DFT results

formula & symmetry & method & result & lab value \\
\hline
NbMoN2 & P63/mmc & GGA-PBE & atomic volume 10.5 Å³/atom & - \\
Rb$_{2}$Pt$_{3}$O$_{4}$ & R-3m & r²SCAN+rVV10 & atomic volume 19.2 Å³/atom & - \\
OsSBr9 & R3 & r²SCAN+rVV10 & maximum atomic magnetic moment μ$_{max}$ 1.63 μB; J$_{s}$ 0.00 T; energy gain of the FM state over the most stable alternative spin configuration -11 meV per magnetic atom & - \\
MoN (molybdenum mononitride) & P-6m2 & GGA-PBEsol & mass density 9.32 g/cm^3; N(E$_{F}$) 0.49 per eV per atom & MoN (hexagonal): density = 9.2 g/cm³ (298 K) \\